Computed values

Calculations on monoclinic Cu₃Ga₂LaO₆ (space group C2/m, No. 12) with r²SCAN yield a transverse speed of sound in a polycrystal of 2.771 km/s and an elastic Debye temperature of 395.3 K.